Compound & Symmetry & Theory & Formation energy per atom [eV/atom] \\
\hline
Tutton salt Cs₂Mn(SO₄)₂·6H₂O & - & r2SCAN+U & -1.5 \\
Cu₂AgAu₄ & Pbam & r²SCAN & 0.0 \\
LaMg₆Sn₂ & P4/mmm & r²SCAN & -0.3 \\
Hf₄AgAuN₂ & Amm2 & r²SCAN & -1.1 \\
Au₂ZnSn & P2₁/m & r²SCAN & -0.1 \\
Cr₂FeNi & Pmmm & r²SCAN & 0.1 \\
Cs₂CuAsO₄ & P2₁/m & r²SCAN & -1.6 \\
RaMnOsO6 & C2 & r2SCAN+U & -1.9 \\
Zr₄InGaN₂ & P-6m2 & r²SCAN & -1.2 \\
Ca3Mn(SO4)2(OH)6·3H2O & P63/mmc & r2SCAN+U & -1.8 \\
KPbPSe₄ & P2₁/m & r2SCAN+rVV10 & -0.7 \\
SrLaPt8B2 & P6/mmm & r²SCAN & -0.8 \\